Q: What does HISS give for BaCaMo2N2 [P-4m2, tetragonal]?
A: The calculated band gap is 0.00 eV.

Task: estimate the r²SCAN+D3(BJ) result for Bi3GaSe6 [R3m, rhombohedral].
Answer: calculated band gap 0.41 eV

Q: What does r²SCAN+rVV10 give for La3Tl3S3TeSe2 [Cm, monoclinic] (+1.8% shear, axes [100] and [010])?
A: The calculated band gap is 1.90 eV.

Task: estimate the DFT (r2SCAN) result for Hf2CoN [Cmcm, orthorhombic] (uniaxial strain ε = -2.4% along [010]).
Answer: calculated band gap 0.00 eV

Q: What does r²SCAN+rVV10 give for YCu3AgZn2 [Fmm2, orthorhombic]?
A: The calculated band gap is 0.00 eV.

Q: What does r²SCAN+SOC give for Zr4LiZn3 [P4/mmm, tetragonal]?
A: The calculated band gap is 0.00 eV.

Task: estimate the hybrid DFT (HSE06) result for 3C-SiC [F-43m] (+1.5% shear strain between [110] and [001]).
Answer: calculated band gap 2.17 eV
When unstrained SiC (zincblende, F-43m) is measured, the band gap is 2.42 eV (300 K, indirect).

Task: estimate the r²SCAN+SOC result for La6InAgZn4 [I4/mmm, tetragonal] (uniaxial strain ε = +2.4% along [001]).
Answer: calculated band gap 0.00 eV

Q: What does HSE06+D3(BJ) give for TiPtS3Se [P3m1] (-0.8% biaxial strain in the (0001) plane)?
A: The calculated band gap is 0.60 eV.

Q: What does hybrid DFT (HSE06) give for TiO2 [P21/c] (on the lattice of HfO2) (remark: doubtful: a control may not isolate what it is meant to, or may not be quite as described)?
A: The calculated band gap is 4.12 eV.
Experimentally, unstrained TiO2 (phase not stated) has a band gap of 3.2 eV.

Q: What does hybrid DFT (HSE06) give for InGa5N5As [P3m1, trigonal]?
A: The calculated band gap is 0.00 eV.

Task: estimate the hybrid DFT (HSE06) result for Ta3Mn2 [R-3m, rhombohedral].
Answer: calculated band gap 0.00 eV

Q: What does rSCAN give for AlBNP [Pmm2]?
A: The calculated band gap is 0.00 eV.

Task: estimate the hybrid DFT (HSE06) result for Ga6BAs7 [R3m].
Answer: calculated band gap 0.60 eV

Q: What does hybrid DFT (HSE06) give for TaWMo2P4 [Pmm2, orthorhombic]?
A: The calculated band gap is 0.00 eV.

Task: estimate the HSE12s result for NiAs-type magnesium telluride.
Answer: calculated band gap 1.42 eV
In the lab, MgTe (phase not stated) shows a band gap of 3.49 eV.

Task: estimate the hybrid DFT (HSE06) result for Pb2Zn2SSe3 [Pm, monoclinic] (at the lattice parameters of Pb2Cd2SSe3).
Answer: calculated band gap 0.75 eV

Q: What does hybrid DFT (HSE06) give for BaSrGa2Si2 [P4mm, tetragonal]?
A: The calculated band gap is 0.00 eV.

Q: What does hybrid DFT (HSE06) give for MoSi2-type Au2Al (biaxially strained by +1% in the (001) plane, cell otherwise fixed)?
A: The calculated band gap is 0.00 eV.
As measured, unstrained Au2Al (phase not stated) has a band gap of 0 eV (metallic, no gap).

Task: estimate the DFT (r2SCAN) result for Ga6AlP5As2 [R3m, rhombohedral].
Answer: calculated band gap 1.65 eV

Q: What does HSE12s give for NbIrGa [P-62m]?
A: The calculated band gap is 0.00 eV.

Task: estimate the DFT (PBEsol) result for Ti4ZnInP2 [P-6m2, hexagonal].
Answer: calculated band gap 0.00 eV

Task: estimate the DFT-LDA result for calcium arsenide [P-3m1, trigonal].
Answer: calculated band gap 0.75 eV

Task: estimate the hybrid DFT (HSE06) result for ordered Mg0.5Cd0.5Se [R3m, rhombohedral] (uniaxial strain ε = -3.6% along [0001]).
Answer: calculated band gap 2.30 eV